DFT results

- cubic HfTaReZn (F4̄3m, no. 216): GGA-PBE (remark: doubtful) N(E) within ~0.2 eV of E_F 0.276 states/eV per atom
- tetragonal Pb₂HfNbO₆ (P4mm, no. 99), at 10 gigapascals: RPBE N(E) within ~0.2 eV of E_F 0.370 states/eV per atom